1. gadolinium vanadium oxide (Gd2V2O7) (C2): r2SCAN+U mean Bader atomic volume of gadolinium 15.4 Å³, mean Bader atomic volume of vanadium 8.1 Å³, mean Bader atomic volume of oxygen 16.7 Å³
2. EuScGe2O7 (C2): r2SCAN formation energy -2.63 eV atom⁻¹
3. PmCuOS (P4/nmm): r2SCAN main component V_zz of the EFG tensor at Cu 0.32 ×10²¹ V/m², quadrupole asymmetry parameter for copper 0.00, Cu quadrupolar coupling magnitude 1.68 MHz, highest NQR transition frequency for Cu 0.840 MHz, main component V_zz of the EFG tensor at O 1.22 ×10²¹ V/m², quadrupole asymmetry parameter for oxygen 0.00
4. barium copper palladium fluoride (BaCuPd2F8) (P-1): r2SCAN bulk modulus B_0 50 GPa
5. CrMnPt2 (Pmmm): r2SCAN occupation n_3d per Cr atom 4.9, Cr 3d-band center vs. E_F (occupied states) -2.03 eV, occupation n_3d per Mn atom 5.5, Mn 3d-band center vs. E_F (occupied states) -3.19 eV, occupation n_5d per Pt atom 9.0, Pt 5d-band center vs. E_F (occupied states) -3.70 eV
6. AgBi2O3F (P21/m): r2SCAN+rVV10 shifted to the HSE06 gap refractive index n at 31° from [100] (λ = 589 nm) 2.31, n (λ = 589 nm, E at 20° to c) 2.42, n (E ∥ b, λ = 589 nm) 2.48
7. ZrCrSi2 (Pbam): r2SCAN avg. Bader charge (Zr) 1.47 e, avg. Bader charge (Cr) 0.36 e, avg. Bader charge (Si) -0.92 e
8. scandium titanium tungsten carbide (ScTiW2C3) (Cm): r2SCAN V/N 12.0 Å³/atom
9. rubidium cerium yttrium selenide (Rb3CeY3Se8) (R-3m): r2SCAN+rVV10 formation energy -1.99 eV atom⁻¹
10. intermetallic ZrZn2 (P6/mmm): r2SCAN real part of the relative permittivity at 633 nm 0.08, dielectric loss factor ε″ at 633 nm wavelength 14
11. KPuO2(CO3) (P63/mmc): r2SCAN bulk modulus B_0 40 GPa
12. EuGe3I8 (P3m1): r2SCAN+rVV10 V/N 37.2 Å³/atom
13. SrNi2(AsO4)2·2H2O (C2/m): r2SCAN+U V/N 10.3 Å³/atom
14. Rb5As2Br2 (Cmce): r2SCAN+rVV10 V/N 37.3 Å³/atom
15. C34H28O16 (P-1): r2SCAN+rVV10 avg. Bader charge (C) 0.50 e, avg. Bader charge (H) 0.07 e, avg. Bader charge (O) -1.18 e
16. intermetallic YMgInSn (Pmmm): r2SCAN real part of the relative permittivity at 633 nm -11, dielectric loss factor ε″ at 633 nm wavelength 22
17. Zr2Au2Ga3 (Cmcm): r2SCAN mean imaginary part of the interband dielectric function from 800 to 2500 nm 38
18. LaAg3Cl6 (R-3): r2SCAN+rVV10 avg. Bader charge (Ag) 0.63 e, avg. Bader charge (La) 2.10 e, avg. Bader charge (Cl) -0.66 e
19. intermetallic LaIrIn2Bi (P4/mmm): r2SCAN+rVV10 nearest-neighbour bond length d(Ir–In) 2.57 Å, nearest-neighbour bond length d(La–Ir) 2.72 Å, nearest-neighbour bond length d(La–Bi) 3.63 Å
20. intermetallic La2AgZn (Fm-3m): r2SCAN real part of the relative permittivity at 633 nm -4.4, dielectric loss factor ε″ at 633 nm wavelength 16
21. PaI3Cl (C2/m): r2SCAN+rVV10 magnetization M 0.00 μB per atom
22. rhodium platinum boride (Rh3PtB2) (Pm): r2SCAN V/N 12.2 Å³/atom
23. elpasolite Cs2NaLuCl6 (Fm-3m): r2SCAN+rVV10 slope of E_g versus pressure -24.9 meV/GPa, calculated change in band gap per unit volumetric strain 0.63 eV, calculated volume deformation potential of the minimum direct band gap 0.63 eV, bulk modulus 25.3 GPa
24. barium beryllium oxide (Ba3Be2O5) (P21/c): r2SCAN nearest-neighbour bond length d(Be–O) 1.54 Å, nearest-neighbour bond length d(Ba–O) 2.66 Å